Calculated properties

Within r2SCAN+rVV10, a randomly substituted solid solution of Al0.633V0.367Sb (#216) is found to have a mean nearest neighbour distances (Al–Sb) of 2.67 Å and a mean nearest neighbour distances (V–Sb) of 2.68 Å. A random alloy of Ta0.75Cr0.25 (Im-3m) was studied in r²SCAN, where its mean nearest neighbour distances (Ta–Ta) equals 2.83 Å, its mean nearest neighbour distances (Ta–Cr) equals 2.76 Å and its mean nearest neighbour distances (Cr–Cr) equals 2.71 Å. Within r²SCAN, a random alloy of Lu0.625Sc0.375VO4 (I41/amd) is found to have a mean nearest neighbour distances (Lu–O) of 2.32 Å and a mean nearest neighbour distances (Sc–O) of 2.26 Å. Within r2SCAN+rVV10, a randomly substituted solid solution of ZnTeSe (Se fraction 0.244) (#216) is found to have a mean nearest neighbour distances (Zn–Te) of 2.62 Å and a mean nearest neighbour distances (Zn–Se) of 2.48 Å. A random alloy of Ba1.5Sr0.5Nb5O9 (P4/mmm) was studied in r²SCAN, where its mean nearest neighbour distances (Ba–O) equals 2.91 Å and its mean nearest neighbour distances (Sr–O) equals 2.88 Å. A randomly substituted solid solution of Ba0.5Sr0.5Cu2O2 (#141) was studied in r²SCAN, where its mean nearest neighbour distances (Ba–O) equals 2.79 Å and its mean nearest neighbour distances (Sr–O) equals 2.64 Å. A randomly substituted solid solution of (Sc0.25Gd0.75)2O3 (#206) was studied in r²SCAN, where its mean nearest neighbour distances (Sc–O) equals 2.17 Å and its mean nearest neighbour distances (Gd–O) equals 2.31 Å. Within r²SCAN, a randomly substituted solid solution of Al3.733Y0.267C3 (#166) (remark: The semilocal gap was 0.06 eV narrower at other k-points than at the end members' valleys, so the gap is too wide by about that) is found to have a mean nearest neighbour distances (Al–C) of 2.08 Å and a mean nearest neighbour distances (Y–C) of 2.30 Å. Within r2SCAN+U, a random alloy of FeCrO3 (R-3c) is found to have a mean nearest neighbour distances (Fe–O) of 2.03 Å and a mean nearest neighbour distances (Cr–O) of 2.00 Å. Within r2SCAN+U, a random alloy of Ni0.625Zn0.375O (Fm-3m) is found to have a mean nearest neighbour distances (Ni–O) of 2.10 Å and a mean nearest neighbour distances (Zn–O) of 2.12 Å. A randomly substituted solid solution of (In0.25Al0.75)2O3 (#167) was studied in r²SCAN, where its mean nearest neighbour distances (In–O) equals 2.14 Å and its mean nearest neighbour distances (Al–O) equals 1.95 Å. Within r²SCAN, a random alloy of Bi0.75Eu0.25VO4 (I41/amd) is found to have a mean nearest neighbour distances (Bi–O) of 2.44 Å and a mean nearest neighbour distances (Eu–O) of 2.42 Å. A random alloy of Ti0.5Zr0.5Si2 (Cmcm) was studied in r²SCAN, where its mean nearest neighbour distances (Ti–Si) equals 2.72 Å and its mean nearest neighbour distances (Zr–Si) equals 2.77 Å. A random alloy of V3Se2Te2 (C2/m) was studied in r²SCAN, where its mean nearest neighbour distances (V–Se) equals 2.62 Å and its mean nearest neighbour distances (V–Te) equals 2.77 Å. A randomly substituted solid solution of GdAl0.625Sc0.375O3 (#62) was studied in r²SCAN, where its mean nearest neighbour distances (Al–O) equals 1.94 Å and its mean nearest neighbour distances (Sc–O) equals 2.07 Å. Within r2SCAN+U+rVV10, a randomly substituted solid solution of VMo0.5P0.5O5 (#85) is found to have a mean nearest neighbour distances (Mo–O) of 1.76 Å and a mean nearest neighbour distances (P–O) of 1.54 Å. A randomly substituted solid solution of Pd0.492Cu0.508 (#225) was studied in r²SCAN, where its mean nearest neighbour distances (Pd–Pd) equals 2.71 Å, its mean nearest neighbour distances (Pd–Cu) equals 2.65 Å and its mean nearest neighbour distances (Cu–Cu) equals 2.63 Å. A randomly substituted solid solution of RuSi0.233Zr0.767 (#221) was studied in r²SCAN, where its mean nearest neighbour distances (Ru–Si) equals 2.70 Å and its mean nearest neighbour distances (Ru–Zr) equals 2.78 Å. A random alloy of GdTa0.125Nb0.875O4 (C2/c) was studied in r²SCAN, where its mean nearest neighbour distances (Ta–O) equals 1.89 Å and its mean nearest neighbour distances (Nb–O) equals 1.89 Å. A randomly substituted solid solution of As2S1.125Se1.875 (#14) was studied in r2SCAN+rVV10, where its mean nearest neighbour distances (As–S) equals 2.28 Å and its mean nearest neighbour distances (As–Se) equals 2.42 Å. A randomly substituted solid solution of Sc2Te1.875Se1.125 (#70) was studied in r2SCAN+rVV10, where its mean nearest neighbour distances (Sc–Te) equals 2.90 Å and its mean nearest neighbour distances (Sc–Se) equals 2.73 Å. A randomly substituted solid solution of Pb0.255Ba0.745S (#225) was studied in r2SCAN+rVV10, where its mean nearest neighbour distances (Pb–S) equals 3.09 Å and its mean nearest neighbour distances (Ba–S) equals 3.17 Å. Within r²SCAN, a randomly substituted solid solution of ZrHf (Hf fraction 0.5) (#194) is found to have a mean nearest neighbour distances (Zr–Zr) of 3.20 Å, a mean nearest neighbour distances (Zr–Hf) of 3.19 Å and a mean nearest neighbour distances (Hf–Hf) of 3.18 Å. Within r²SCAN, a random alloy of CdGe0.125Si0.875P2 (I-42d) is found to have a mean nearest neighbour distances (Ge–P) of 2.33 Å and a mean nearest neighbour distances (Si–P) of 2.26 Å. Within r2SCAN+U, a randomly substituted solid solution of LaV0.5Y0.5O3 (#62) is found to have a mean nearest neighbour distances (V–O) of 2.06 Å and a mean nearest neighbour distances (Y–O) of 2.23 Å. A random alloy of Ca0.7Sr0.3Ni4O8 (R-3m) was studied in r2SCAN+U, where its mean nearest neighbour distances (Ca–O) equals 2.38 Å and its mean nearest neighbour distances (Sr–O) equals 2.47 Å. Within r²SCAN, a randomly substituted solid solution of Nb0.75Hf0.25B2 (#191) is found to have a mean nearest neighbour distances (Nb–B) of 2.46 Å and a mean nearest neighbour distances (Hf–B) of 2.46 Å. A randomly substituted solid solution of Pb0.867Zn0.133Se (#225) was studied in r2SCAN+rVV10, where its mean nearest neighbour distances (Pb–Se) equals 3.08 Å and its mean nearest neighbour distances (Zn–Se) equals 2.92 Å. A randomly substituted solid solution of GeSnS (Ge fraction 0.107) (#62) was studied in r2SCAN+rVV10, where its mean nearest neighbour distances (Ge–S) equals 2.44 Å and its mean nearest neighbour distances (Sn–S) equals 2.64 Å. Within r²SCAN, a randomly substituted solid solution of CuIn0.125Ga0.875Se2 (#122) is found to have a mean nearest neighbour distances (In–Se) of 2.59 Å and a mean nearest neighbour distances (Ga–Se) of 2.44 Å. Within r²SCAN, a randomly substituted solid solution of ZrFeSi0.5P0.5 (#62) is found to have a mean nearest neighbour distances (Zr–Si) of 2.72 Å, a mean nearest neighbour distances (Zr–P) of 2.69 Å, a mean nearest neighbour distances (Fe–Si) of 2.45 Å and a mean nearest neighbour distances (Fe–P) of 2.43 Å. A random alloy of GdNi0.5Fe0.5O3 (Pnma) was studied in r2SCAN+U, where its mean nearest neighbour distances (Ni–O) equals 2.00 Å and its mean nearest neighbour distances (Fe–O) equals 1.99 Å.